Simulation summary

Zn3Hg2CdO6 (Cm, monoclinic), -3% isotropic strain within the (100) plane; PET-OMat-S (machine-learned potential); V/N: 14.4 Å³ per atom
Tc2Al (I4/mmm), -2.25% uniaxial strain along [001], other dimensions held; RPBE; mean density of states in a window of roughly ±0.2 eV centred on EF: 0.530 states/eV per atom; average Fermi velocity: 4.506 10⁵ m/s
SnSi3C2Ge2 (P3m1, trigonal); DFT-PBE; V/N: 17.4 Å³ per atom
SnBiSbS4, sheet; DFT (r2SCAN) (remark: doubtful); electron affinity: 5.13 eV
6H-SiC, (0001)-plane biaxial strain: +1.5%, cell clamped out of plane; PBEsol+D3(BJ); hole eff. mass (directional harmonic avg.): 0.517 mₑ; vs expt.: unstrained SiC (6H, P63mc): hole mass = 1 m_e
GaInAsBi (P3m1), +1% biaxial strain in the (11-20) plane; DFT (LDA); strain component in the direction normal to (11-20): -0.671 %
PdCo9 (Amm2, orthorhombic); PET-OMat-S (machine-learned potential); compression modulus: 158 GPa
Zr2SrBaO6 (Fm-3m, cubic), under an applied pressure of 4 GPa; DFT-PBE; V/N: 14.5 Å³ per atom
Ga4TeSeS2 (P3m1, trigonal), -2% isotropic strain within the (0001) plane; PET-MAD-S 1.6+D3(BJ) (machine-learned potential); lowest optical-branch frequency at the BZ center (negative for an imaginary mode): 20.49 cm^-1
ZrHf3Se8 (Amm2, orthorhombic), -1% isotropic strain within the (001) plane; DFT-PBEsol; strain energy Es: 3.048 meV atom⁻¹; direction-averaged in-plane stress σip (positive for tension): -2.112 GPa
FeMnAs (P4/nmm, tetragonal); DFT (LDA); mean density of states in a window of roughly ±0.4 eV centred on EF: 0.778 states/eV per atom; largest local magnetic moment (spin contribution): 3.369 Bohr magnetons; vs expt.: ordered moment = 3.6 μB (Cu2Sb type, for Mn, M(II) site, mainly Mn)
VPtTe4 (P2/m), at 6 GPa; DFT-PBE; V/N: 24.4 Å³ per atom